DFT results

With r2SCAN+rVV10, we obtain for the band of the Si-O stretch of OH bonded to Si (mixed with the motion of the slab's own bonds; bend of OH bonded to Si; one mode per cell) at the reacting site after the step O-H* + Si2Cl6 → O-Si(SiCl3)Cl2* + HCl (SiCl3 = trichlorosilyl) on amorphous SiO2 surface with 4.1 OH groups per nm² (slab model with a cell area of 1.5 nm²) (remark: one small patch, and a learned potential made the glass; the product may have lower forms) a mean length of the stretching bonds of 1.627 Å and a Cartesian force constant between the bond's two atoms (along the bond) of 26.4 eV/Å².
Calculations on the band of the antisymmetric Si-Cl stretch of Cl bonded to Si (one mode per cell) at the reacting site after the step Si-H* + Si(nPr)Cl3 → Si-Si(nPr)Cl2* + HCl on Si(100)-(2×1), with one H on each dimer atom (1.2 nm² cell) with rev-vdW-DF2 (remark: the product may have lower forms) yield a mean length of the stretching bonds of 2.087 Å.
Calculations on the band of the N-H stretch of hydrogen-bonded NH2 bonded to two Si (the lower in wavenumber of 2 such; one mode per cell) at the reacting site after the step N-H* + MoCl5 → N-MoCl4* + HCl on β-Si3N4(0001) (NH2: 6.0 nm⁻², NH: 6.0 nm⁻²) (slab model with a cell area of 1.5 nm²) with r2SCAN+rVV10 (remark: the product may have lower forms) yield a mean length of the stretching bonds of 1.051 Å, a Cartesian force constant between the bond's two atoms (along the bond) of 28.2 eV/Å² and a hydrogen-bond length from H to N of 1.95 Å.